DFT results

1. CdInGaSe4 [I-4]: r2SCAN meta-GGA V/N 27.4 Å³/atom